Simulation summary

* NbCu (space group P63/mmc): DFT-PBEsol lattice constant a 3.975 Å, lattice constant c 4.661 Å, density 8.146 g/cm³, mean distance to the nearest neighbour 2.452 Å
* cuprite-type silver oxide: PBE+D3+SOC calculated band gap 0.00 eV; vs lab value: band gap = 1.2 eV (300 K)
* GeSb2STe3, sheet, +0.8% uniaxial strain along a shortest lattice vector: hybrid DFT (HSE06) (remark: doubtful) electron affinity 4.18 eV
* half-Heusler HfPtGe (space group F-43m): GLLB-SC mean electron effective mass 0.87 m_e